With MACE-MPA-0 (machine-learned potential), we obtain for a V_Ti (q = 0) center (site 3 of 3) in monoclinic Ti3HfMg2O10 (No. 8) (supercell size: 48 atoms, reference: pure elements) a defect formation enthalpy ΔH_f of 11.95 eV.